First-principles data

According to PET-OMat-S (machine-learned potential), cubic CsSrH3 (cesium strontium hydride) (Pm-3m) (uniaxial strain ∥ [001]: -1%) (remark: without LO-TO splitting) has a highest zone-center phonon frequency of 1035 cm⁻¹.

At the HSE level, monoclinic Ag4Cd2SnGeS8 (Pm) (external pressure of 3 GPa) shows a computed band gap of 1.70 eV.

According to PET-OMAD-S+D3(BJ) (machine-learned potential), trigonal Sb4TeSe3Cl4 (P3m1) (remark: without LO-TO splitting) has a highest zone-center phonon frequency of 225 cm⁻¹.

At the DFT-LDA level, monoclinic ZrTiTe4 (zirconium titanium telluride) (P2/m) (uniaxial strain ∥ [001]: +2%) shows a density of states within about 0.2 eV of the Fermi level of 0.351 states/eV per atom, an energy relative to the unstrained cell of 2.624 meV/atom and a uniaxial stress, positive in tension of 1.605 GPa.